At the r²SCAN+rVV10 level, a surface Al atom (bonded to 6 Al, and to N of the adsorbate; 0.6 Å above the adsorbate-free surface's top heavy atom; one of 2 alike) beside intact adsorbed Hf(NEtMe)4 on bare Al(111) (coverage 0.69 per nm²) shows a shortest Al-Al bond distance of 2.85 Å, a longest Al–Al bond length of 2.92 Å and a substrate–adsorbate bond distance d(Al–N) of 1.98 Å. At the r²SCAN on r²SCAN+rVV10 geometries level, a Ta atom (in C8H24N4Ta; bonded to 4 N, and to F of the surface) of reacted Ta(NMe2)5 (split into C8H24FN4Ta (with F from the slab, with no bond to the surface) and C2H6N (on Si)) on Si(100)-(2×1) with the dangling bond of every dimer atom saturated by one F (surface coverage 0.85 nm⁻²) (remark: other products may be lower) shows a Ta Bader charge (ground state) of 2.62 e, a final-state Bader charge of Ta, including the core-hole charge of 2.35 e and a Bader electron gain ΔN of the adsorbate in response to core ionization (overestimates the transferred charge) of 0.18. At the HSE06 ΔSCF on r²SCAN geometries level, Ge on Y's site next to a vacancy of O in cubic Y2O3 [Ia-3] (charge -1, on the Y site with 6 O at 2.25 to 2.33 Å, atom: Ge with 2 O at 1.91 to 1.92 Å and 2 Y at 3.00 to 3.01 Å, part of the defect) (remark: such values missed their lab check) shows a Ge 2p BE shift referenced to the germanium-on-yttrium defect with charge +1 of -2.94 eV. At the r²SCAN on HSE06 geometries level, the Lu(Hf)–La(Hf) pair in monoclinic hafnium dioxide [P2₁/c, No. 14] (charge -1, spin 1/2, about C1 symmetry, nucleus: Hf with 7 O at 2.01 to 2.32 Å, 2.07 Å from the atom with the most spin) (remark: this charge is never the stable one) shows a Voronoi spin population of the atom of -0.013 electrons. At the harmonic transition-state theory on r²SCAN+rVV10//rev-vdW-DF2 level, the surface step SiI₂OC(CH₃)(CHC(CH₃)(O))* → acac* + SiI₂* on the Co/Si-terminated CoSi₂(110) surface (acac: acetylacetonate) (remark: the same calculation in rev-vdW-DF2 missed its lab check on barriers; an adsorbate has partly split) shows a common logarithm of the rate constant of the back reaction in s⁻¹ per site, at 300 °C and unit coverages of 8.9. At the DFT (PBEsol) level, layered hexagonal (held flat) AlN with Zn on 16.7% of the cation sites and Si on 16.7% of the cation sites (clamped to the wurtzite phase's (0001) plane at +2% biaxial strain, one quasi-random Al32Zn8Si8N48 cell) (remark: the same calculation in HSE06 missed its lab check) shows a theoretical band gap (counting any defect levels) of 2.26 eV. At the optB86b-vdW level, a 4-layer stack of WSe2 in AbA BcB CbC BaB stacking (sites lettered from the bottom, anions in capitals) (remark: not checked against measurements; sensitive to the choice of valence shells) shows a binding energy per interface between layers of 25.00 meV Å⁻². At the RPBE//rev-vdW-DF2 level, the elementary step *CH₃CCHCCH₂ → *CH₃CCHCCH + *H over Sc/Si-terminated ScSi(010) (lattice parameters ordered c < a < b) shows an activation energy from the adsorbed reactant of 0.79 eV. According to LC-ωPBE-D3(BJ)/SMD//B3LYP-D4, the Ge wet-etch step modeled by Ge-Ge cleavage of the Ge(GeH₃)(OH)₂-GeH₃ cluster with HF in water (extra explicit waters: 4, etchant: 1 M, mechanism: associative) (remark: this method missed its lab check; the change with temperature is unreliable; ωB97M-V's barriers for Ge and SiGe are far above those from measured etch rates) has a log10 of the Eyring rate constant per bond (s⁻¹) at 80 °C and 1 M etchant of -11.1. At the r2SCAN meta-GGA level, an Iᵢ center in tantalum mononitride [P6̄m2, No. 187] (stablest site, I sits on N site and the ousted N moves off-lattice, I surrounded by 4 N and 6 Ta atoms, host N shifted off lattice sites) shows an I vibrational energy ħω (lowest of three modes, frozen host lattice) of 33 meV, an energy quantum of the second-highest of the three localised iodine vibrations with the host held fixed of 35 meV and a highest I vibrational frequency ħω in the rigid-lattice approximation of 38 meV. At the optB86b-vdW level, a 5-layer stack of BN in Ab Ca Ab Bc Ca stacking (stacking listed bottom to top, anions in uppercase) (remark: not checked against measurements; this method probably binds layers somewhat too strongly) shows a binding energy per interface between layers of 25.54 meV Å⁻². At the DD-PBE0 on HSE06 geometries level, Mg on Si's site next to S on O's site in alpha-quartz SiO2 [P3221] (charge +1, spin 1/2, about C1 symmetry, nucleus: O with 1 Si at 1.57 Å and 1 Mg at 1.84 Å, 3.06 Å from the atom with the most spin) (remark: this charge is never the stable one) shows a ¹⁷O Fermi contact term of -4.30 MHz, a ¹⁷O dipolar hyperfine coupling T (A∥ = a_iso + 2T) of -1.29 MHz, a ¹⁷O quadrupole coupling constant of -2.67 MHz and a Voronoi spin population of the atom of 0.008 electrons. At the r²SCAN+rVV10 level, an Er(Cd) center in ordered Mg₀.₇₅Cd₀.₂₅Te [P4̄3m, No. 215] (ordered phase of the alloy) shows a net atomic charge of Er from Bader analysis, defect charge state +1 of 1.79 e. At the optB88-vdW//rev-vdW-DF2 level, the dissociation of adsorbed CH₂OH into adsorbed HCHO and H on Rh(100) (remark: not checked against measurements) shows a ΔE_rxn (species adsorbed separately) of -0.42 eV. According to r²SCAN with HSE06 band edges, a Clᵢ center in bixbyite lanthanum(III) oxide (remark: a lower state may be missing; a further charge may be stable) has a highest thermodynamically stable charge state of 1 e. At the RPBE level, iron [Im3̄m, No. 229] ((123)[111̄] shear loading, all other σ_ij = 0) (remark: not checked against measurements; functionals differ widely for this metal) shows an engineering shear strain γ_m corresponding to the stress maximum of 19.2 %. At the r2SCAN meta-GGA level, SiGe (F-43m) with O replacing 1.56% of the Ge atoms (3.7×10²⁰ cm⁻³) (ordered alloy, periodic array of neutral dopants, at the undoped r2SCAN lattice, site symmetry mm2, no spin-orbit coupling) (remark: not checked against measurements) shows a theoretical ⟨E⟩ − E_v of the impurity band in the bandgap of 0.47 eV, a theoretical bottom of the impurity band in the band gap, measured from the valence band maximum of 0.27 eV, a theoretical top of the impurity band in the band gap, measured from the valence band maximum of 0.70 eV, a fractional occupation of the impurity band in the band gap of 0.0 %, a fraction of the in-gap impurity band localized on O of 1 % and a contribution of the atoms neighboring O to the in-gap impurity band of 39 %. According to DFT (PBEsol), Mo_3 cluster on monolayer MoTe₂ (lowest-energy isomer identified, without surface reaction) (remark: the same calculation in r2SCAN+rVV10 missed its lab check; an atom lies within the surface; includes the cost of raising sunken adatoms to the surface; rests on an intact structure that is metastable against reacting with the surface; the flat form isn't level) has a binding energy of one atom to the rest of the adsorbed cluster, relative to an isolated adatom (positive if bound) of 0.39 eV. According to r²SCAN ΔSCF on r²SCAN+rVV10 geometries, a C atom (bonded to 3 H and C) of intact adsorbed BuPO3H2 on adsorbate-free Ru (0001) facet (surface coverage 0.63 nm⁻²) (remark: not checked against measurements) has a core-level C 1s binding-energy shift (relative to C bonded to 3 H and C in gaseous BuPO3H2, after adding the adsorbate-free surface's work function) of -1.29 eV, an initial-state part of the C 1s shift (relative to C bonded to 3 H and C in gaseous BuPO3H2, after adding the adsorbate-free surface's work function) of 0.86 eV and a final-state (screening) part of the C 1s shift (relative to C bonded to 3 H and C in gaseous BuPO3H2, after adding the adsorbate-free surface's work function) of -2.15 eV. According to r²SCAN with a full core hole, an O atom (neighbours Ga at 1.84 Å (which has 4 O), Ga at 1.88 Å (3 O), In at 2.07 Å (5 O); 2.97 Å from the defect) at an O vacancy (charge 0; the missing O was bonded to 1 In, 1 Ga and 1 Zn; nearest metals Ga at 1.5 Å, Zn at 1.7 Å, In at 2.3 Å, Zn at 3.0 Å and Zn at 3.2 Å) in low-density a-InGaZnO₄ (ρ = 5.24 g/cm³) (spectral broadening 1 eV, measured ZnO peak used as the energy calibration standard) (remark: such values missed their lab check; a learned potential made the glass; the structure isn't a minimum in HSE06) has an E_onset (O K-edge, σ = 0.25 Mb) of 532.12 eV, an intensity-weighted mean energy of the O K-edge absorption (528–548 eV) of 538.74 eV, an O K-edge XAS peak position (1st of 3 peaks) of 534.6 eV, an O K-edge NEXAFS peak energy (2nd peak out of 3) of 537.8 eV and an energy of the 3rd of 3 absorption maxima at the oxygen K edge of 543.3 eV. At the optB86b-vdW on r²SCAN geometries level, an Y(Al) center in Ni₂Al₃ [P3̄m1, No. 164] (lowest-energy inequivalent site) (remark: not checked against measurements) shows a solution energy of Y relative to bulk Y and bulk Al of 1.58 eV. According to RPBE//r²SCAN+rVV10, the reaction Zr* + PEt3(g) → Zr(PEt3)* at the added Zr atom (originally bonded to 6 F) on β-ZrF4(100) with one added ZrF4 unit (1.54 nm² cell) (remark: not checked against measurements; a state may be metastable) has an energy of reaction for ligand uptake of -0.21 eV. At the r2SCAN meta-GGA level, a Niᵢ center in c-indium sesquioxide (in the lowest-lying minimum on its diffusion path) (remark: not checked against measurements) shows a relaxation volume at charge +2, Fermi level at the top of the valence band of 6.8 Å³ and a trace of the relaxation volume tensor for q = +2, E_F at the CBM of 17.6 Å³. According to r²SCAN+rVV10, the band of the rock of CH3 bonded to N (mixed with the antisymmetric N-C stretch of CH3 bonded to N; the 3rd highest in wavenumber of 3 such; 7 modes per cell) at the reacting site after the step Hf(NMe2)4 → Hf(NMe2)3* + NMe2* on adsorbate-free Ge(100) with tilted dimers in a p(2×2) arrangement (cell area 1.3 nm²) (remark: not checked against measurements; the product may have lower forms) has an IR intensity per cell from the dynamic dipole normal to the surface of 2.7 km/mol.